Computed values

According to PBE, GeSiO₄ [Cmmm] has a first-shell O bond distance (max.) of 1.954 Å.
At the PET-OMat-S (machine-learned potential) level, Ru₂CuNi [P2/m] (at 5 GPa) shows a volume per atom of 12.5 Å3/atom.